## CuZn₃O₄ (space group Amm2)
MACE-MPA-0 (machine-learned potential) results
ΔH_f: -1.3 eV atom⁻¹

## Pt₂CuAl (space group I4̄m2)
PBEsol results
density: 14.40 g/cc
average distance from each atom to its closest neighbor: 2.647 angstrom
lattice parameter along the a axis: 3.743 angstrom
lattice constant c: 7.912 angstrom
average distance from the Pt site to its 12 nearest neighbors: 2.698 angstrom